Computed values

When P substituting for As in Rh4SbAs (R-3m) (14.3% P) is calculated with DFT (PBE), the electronic density of states near the Fermi level (within about 0.4 eV) is 0.422 states/eV per atom.
When a (001)-oriented surface of ε-Ag3Sn (slab thickness = 15.8 Å) is calculated with DFT (PBE), the work function is 4.2 eV.
When the point defect Ca_Y (next to 12 Y) in hexagonal LaY2 (P-6m2, No. 187) (25% Ca doping) is calculated with revPBE, the electronic density of states near the Fermi level (within about 0.4 eV) is 1.685 states/eV per atom.
We ran r²SCAN+rVV10 on hexagonal TiWSe4 (P-6m2, No. 187) and found that its volume is 21 Å³/atom.
When the (100) surface of YTaO4 (P21) (5.1 Å film) is calculated with DFT (PBE) (remark: doubtful: it includes the strain energy of another functional's geometry), the surface energy γ is 1.0 J m⁻².
We ran DFT (PBE) on monoclinic Na2Au2PbGe (Cm, No. 8) and found that its lattice parameter along the a axis is 10.87 Å, its unit-cell parameter b is 4.629 Å and its c lattice constant is 7.606 Å.
We ran rev-vdW-DF2 on a free-standing 2D crystal of monoclinic lead metavanadate (PbV2O6) (C2/m, No. 12) (1 ML) and found that its electron affinity (EA) is 5.5 eV.
When Sn2Ge2SeTe3 (Cm) is calculated with DFT (PBE) (remark: without LO-TO splitting), the maximum zone-center phonon frequency (no LO-TO splitting) is 155 cm^-1.
When tetragonal LiAg3 (I4/mmm, No. 139) is calculated with DFT-LDA, the formation energy per atom is -0.2 eV/atom.
We ran DFT (PBEsol) on Ti3AlO6 (R3) and found that its electronic density of states near the Fermi level (within about 0.4 eV) is 0.565 states/eV per atom and its ΔE_mix vs. R-3c Al2O3 and R-3c Ti2O3 is 74.60 meV/atom.
We ran PBE+D3 on rhombohedral Li7AgAuN3 (R3m, No. 160) (remark: doubtful: it includes the strain energy of another functional's geometry) and found that its formation energy per atom is -0.3 eV/atom.
We ran HSE06@PBE on a film, in (11-20) orientation, of ordered Ga0.5Al0.5N (thickness ≈ 8 Å, In substituted for the outermost Ga) and found that its computed band-gap energy is 2.3 eV.